Calculated properties

CuAlI4 (space group I-4) by r2SCAN+rVV10 → net magnetic moment μ 0.00 μB per atom